Simulation summary

Within r2SCAN on HSE06 geometries, an arsenic-for-silicon substitution adjacent to a fluorine-for-oxygen substitution in alpha-quartz SiO₂ (charge -1, spin 1/2, about C1 symmetry, nucleus: F with 1 Si at 1.58 Å, part of the defect, 2.83 Å from the atom with the most spin) (remark: this charge is never the stable one; in a test radical the isotropic part was over 25% off the all-electron value) is found to have an isotropic ¹⁹F hyperfine coupling constant of 178 MHz and an anisotropic ¹⁹F hyperfine constant b (A∥ = a + 2b) of 15.1 MHz.